Calculated properties

With r2SCAN, we obtain for Pd8GeBi2 [C2/m] a mean imaginary part of the interband dielectric function from 800 to 2500 nm of 47.
Calculations on LaGaN [No. 166] with r2SCAN yield a worst-axis ρ0λ of 520 ×10⁻¹⁶ Ω m².